DFT results

Zr3O (space group R-3c) by rev-vdW-DF2 => energy of a P6322 polymorph relative to this structure 0.005 eV per atom, energy of a R32 polymorph relative to this structure 0.000 eV per atom